At the revTPSS level, scheelite HfGeO4 shows a formation energy per atom of -2.63 eV atom⁻¹. According to PBE+D3, rock salt MgS (Fm-3m) has a rigidity modulus μ of the isotropic aggregate of 58.5 GPa, an E_iso of 141 GPa, an isotropic Poisson ratio ν of 0.209, an elastic stiffness c11 of 163 GPa, an elastic stiffness c12 of 40.1 GPa and an elastic stiffness c13 of 40.1 GPa. At the PET-MAD, Reuss's bound at 300 K, on a structure that the potential relaxed and DFT didn't level, BeAlSiO4(OH) (P21/c) shows a B0 of 143 GPa. Experiment gives it a bulk modulus of 159 GPa (euclase, single crystal, isothermal, pressure derivative assumed 4, static compression). At the r2SCANh level, Th3P4-type La3S4 shows a formation energy per atom of -2.51 eV atom⁻¹. Experimentally, it has a formation enthalpy of -401 kcal/mol (298 K).